Simulation summary

At the vdW-DF-C09 level, hexagonal Mn3Sn (0001) (P63/mmc) (8.5 Å thick layer) shows a total magnetic moment per atom of 1.6 μ_B/atom.
According to DFT (LDA), CsCl-type CoFe (110) (11.9 Å thick layer) has a total magnetic moment per atom of 2.2 μ_B/atom.
According to DFT-PBEsol, CeTe (Fm-3m) has a total magnetic moment per atom of 0.4 μ_B/atom.
According to DFT-PBEsol, orthorhombic TiVO4 (010) (Cmmm) (13.0 Å thick layer) has a total magnetic moment per atom of 0.2 μ_B/atom.
According to HSEsol, a film, in (110) orientation, of zinc monoxide (thickness of about 9 Å, with substitution of the outermost Zn by Fe) has a total magnetic moment per atom of 0.7 μ_B/atom.
At the PBE+U level, rhombohedral VInB2O6 (R-3) shows a total magnetic moment per atom of 0.2 μ_B/atom.
At the DFT-PBEsol level, monoclinic MnCdV2O7 (C2) (remark: not the ground state) shows a total magnetic moment per atom of 0.5 μ_B/atom.
At the DFT-PBE level, bcc elemental iron (001) (4.2 Å thick layer) shows a total magnetic moment per atom of 2.8 μ_B/atom.
At the DFT (LDA) level, rhombohedral NaCrSe2 (11-20) (R-3m) (3.7 Å thick layer) shows a total magnetic moment per atom of 0.8 μ_B/atom.
According to DFT (r2SCAN), FeAlF5 (Immm) has a total magnetic moment per atom of 0.6 μ_B/atom.
According to DFT-PBE, cubic VNiSi (F-43m) has a total magnetic moment per atom of 0.3 μ_B/atom.
At the DFT (LDA) level, Fe2SeTe (P4/nmm) shows a total magnetic moment per atom of 1.1 μ_B/atom.
At the DFT (LDA) level, a (11-20) film of NiCu (about 7 Å thick ({110} on the underlying cubic axes), with Ru for the outermost Cu) shows a total magnetic moment per atom of 0.5 μ_B/atom.
At the WC level, face-centered cubic cobalt metal (001) (15.8 Å thick layer) shows a total magnetic moment per atom of 1.7 μ_B/atom.
At the DFT-PBE level, orthorhombic PdNi (001) (Pmmn) (10.8 Å thick layer) shows a total magnetic moment per atom of 0.6 μ_B/atom.
At the DFT (r2SCAN) level, a film, in (010) orientation, of TiRuO4 (~13 Å thick ({110} of the parent tetragonal lattice), outermost O replaced by S) shows a total magnetic moment per atom of 0.3 μ_B/atom.